DFT (r2SCAN) predicts that orthorhombic K3NaGe4 (#63) has a total magnetic moment per atom of 0.00 μB/atom.

r2SCAN+rVV10 predicts that orthorhombic NaTh2As3 (#71) has a total magnetic moment per atom of 0.00 μB/atom.

DFT (r2SCAN) gives orthorhombic NaAgO (#67) a total magnetic moment per atom of 0.00 μB/atom.

DFT (r2SCAN) predicts that tetragonal MgMo2Si4 (#139) has a total magnetic moment per atom of 0.00 μB/atom.